DFT results

LDA on PBEsol geometries gives a random distribution of interstitial carbon in orthorhombic NiSi in No. 62 (concentration of 6.2 per 100 lattice sites, initially placed at the site identified by a DFT search) (remark: the interstitials may not be on their most stable site; a cell changed shape, which a film might not allow; not fully relaxed) a change in energy per interstitial (if begun instead on the site that a learned potential chose) of 0.07 eV.
r²SCAN on PBEsol geometries gives a random distribution of interstitial nitrogen in cubic IrAl in No. 221 (concentration of 2.8 per 100 lattice sites, initially placed at the site identified by a DFT search) (remark: the interstitials may not be on their most stable site; many interstitials left their starting site) a change in energy per interstitial (if begun instead on the site that a learned potential chose) of 0.04 eV.